First-principles data

crystal; symmetry; case; functional; remark; average outward relaxation of the first-neighbor shell around the defect [Å]; max. displacement of host atoms [Å]
Na2NiCrF7; Imma; neutral F vacancy (next to 1 Cr and 1 Ni), 44-atom cell; r²SCAN; not the ground state; -0.259; 0.441